Simulation summary

clean Ge(100)-p(2×2) (buckled dimers) + 3.1 HCl/nm², recoil ejection of GeCl from the surface, kick along the outward normal to the group GeCl as a whole, which has 3 Ge-Ge bonds to the surface and whose Ge lies 2.03 Å below the highest atom, 1.28 nm² cell at 0 K, one trajectory after a recoil of 6.964 eV by r2SCAN molecular dynamics -> kinetic energy of the GeCl centre-of-mass motion normal to the surface after 16.19 fs 6.04 eV, kinetic energy of the GeCl centre-of-mass motion normal to the surface after 31.59 fs 4.48 eV, kinetic energy of the GeCl centre-of-mass motion normal to the surface after 51.39 fs 3.18 eV, kinetic energy of the GeCl centre-of-mass motion normal to the surface after 73.39 fs 2.42 eV, kinetic energy of the GeCl centre-of-mass motion normal to the surface after 97.59 fs 1.90 eV, kinetic energy of the GeCl centre-of-mass motion normal to the surface after 128.39 fs 1.40 eV